First-principles data

- rhombohedral In₆GaAs₇ (R3m, #160), Ge(As) (site 4 of 7), 14.3% Ge: DFT (r2SCAN) (remark: doubtful: the k-mesh, or the interpolation on it, may be too coarse) mean distance from the doped site to its 4 nearest neighbours 2.576 Å
- monoclinic InGa₄AlP₆ (C2, #5), Sn(In), 1 in 4: DFT (r2SCAN) (remark: doubtful: the k-mesh, or the interpolation on it, may be too coarse) mean distance from the doped site to its 4 nearest neighbours 2.507 Å
- cinnabar-phase cadmium telluride, Bi(Cd), 1 in 12: DFT (r2SCAN) mean distance from the doped site to its 4 nearest neighbours 3.099 Å
- cubic carbon (Fd-3m, #227), Ga(C), 1 in 54: DFT (r2SCAN) (remark: doubtful) mean distance from the doped site to its 4 nearest neighbours 1.790 Å, change in volume per atom 3.630 %
- tetragonal NdPdSb₂ (P4/nmm, #129), Pt(Pd), 25% Pt: DFT (PBEsol) mean distance from the doped site to its 4 nearest neighbours 2.702 Å
- tetragonal Sr₂PdAg₃Zn₄ (P-4m2, #115), Hg(Zn) (site 1 of 3), 25% Hg: DFT (r2SCAN) (remark: doubtful: a reported test of magnetic order or of stability may not show what is said of it) mean distance from the doped site to its 4 nearest neighbours 2.762 Å
- chalcopyrite copper indium sulfide, Sb(Cu), 1 in 8: DFT (r2SCAN) mean distance from the doped site to its 4 nearest neighbours 2.739 Å, change in volume per atom 3.390 %
- chalcopyrite cadmium tin arsenide, Ag(Cd), 1 in 8: DFT (PBEsol) mean distance from the doped site to its 4 nearest neighbours 2.549 Å, change in volume per atom -0.725 %
- rhombohedral ScInO₃ (R3, #146), P(O) (site 2 of 2), 1 in 24: DFT (r2SCAN) (remark: doubtful: the result may have an error that comes from the set-up or the analysis) mean distance from the doped site to its 4 nearest neighbours 2.551 Å
- cubic Cu₃AsS₄ (P-43m, #215), P(Cu), 1 in 12: DFT (r2SCAN) mean distance from the doped site to its 4 nearest neighbours 2.063 Å, change in volume per atom 3.244 %
- Mg5ZnGa2 (P63/mmc), Au substituting for Mg (4-fold site), 1 in 30: DFT (r2SCAN) mean distance from the doped site to its 4 nearest neighbours 2.736 Å, change in volume per atom -0.332 %
- tetragonal zinc silicate (I-42d, #122), Nb(Si), 1 in 4: DFT (r2SCAN) (remark: doubtful: a missing or small moment may come from starting with too little spin, or none) mean distance from the doped site to its 4 nearest neighbours 1.871 Å
- rhombohedral Ca₂LaNbO₆ (R3, #146), S(O) (next to 2 Ca, 1 La and 1 Nb), 1 in 18: hybrid DFT (HSE06) mean distance from the doped site to its 4 nearest neighbours 2.783 Å, change in volume per atom 4.311 %
- cubic Cd₄Al₆O₁₂Te (I-43m, #217), Hg(Al), 1 in 12: DFT (r2SCAN) mean distance from the doped site to its 4 nearest neighbours 2.116 Å, change in volume per atom 1.292 %
- monoclinic MgSn₃Zn₄O₈ (Pm, #6), S(O) (site 8 of 8), 1 in 16: r2SCAN+D3(BJ) mean distance from the doped site to its 4 nearest neighbours 2.522 Å, change in volume per atom 3.179 %
- scheelite-type calcium molybdate (I4₁/a, #88), K(Mo), 1 in 8: DFT (PBEsol) mean distance from the doped site to its 4 nearest neighbours 2.524 Å, change in volume per atom 2.354 %
- T′-lanthanum cuprate (I4/mmm, #139), Br(O) (4-fold site), 12.5% Br: DFT (PBEsol) mean distance from the doped site to its 4 nearest neighbours 2.998 Å, change in volume per atom 19.98 %
- monoclinic GeSi₇ (C2/m, #12), Sb(Ge), 1 in 6: DFT (r2SCAN) mean distance from the doped site to its 4 nearest neighbours 2.583 Å, change in volume per atom 0.803 %
- tetragonal La₂MnIr₃P₄ (P-4m2, #115), Mo(Mn), 1 in 4: DFT (r2SCAN) (remark: doubtful: the result may have an error that comes from the set-up or the analysis) mean distance from the doped site to its 4 nearest neighbours 2.432 Å
- cubic gadolinium(III) oxide (Ia-3, #206), P(O), 1 in 24: DFT (PBEsol) (remark: doubtful: a label or description may not fit the structure that was computed) mean distance from the doped site to its 4 nearest neighbours 2.566 Å
- trigonal In₆N₂P₃As (P3m1, #156), O(N) (site 2 of 2), 1 in 8: DFT (r2SCAN) (remark: doubtful: a label or description may not fit the structure that was computed) mean distance from the doped site to its 4 nearest neighbours 2.523 Å
- tetragonal MgCd₆ZnSe₈ (I-4m2, #119), S(Se) (next to 3 Cd and 1 Mg), 1 in 16: DFT (r2SCAN) mean distance from the doped site to its 4 nearest neighbours 2.533 Å, change in volume per atom -0.808 %
- triclinic silver vanadium oxide (P-1, #2), Ta(V) (site 2 of 2), 1 in 8: hybrid DFT (HSE06) mean distance from the doped site to its 4 nearest neighbours 1.916 Å
- Ca3V2O8 (C2/m), Au substituting for V, 1 in 8: hybrid DFT (HSE06) mean distance from the doped site to its 4 nearest neighbours 1.917 Å, change in volume per atom -0.535 %